Simulation summary

[PBE+U] tetragonal EuLaB12 in No. 123: average volume per atom = 10.3 Å3/atom
[PBE+D3(BJ)] MoBiBr in P-6m2: formation energy from the elements = 0.15 eV/atom
[PET-MAD-S 1.6 (machine-learned potential)] trigonal In3Ga5As8 in No. 156: average volume per atom = 24.9 Å3/atom
[DFT (PBEsol)] cubic Sc2Sn2O7 in No. 227: average volume per atom = 11.7 Å3/atom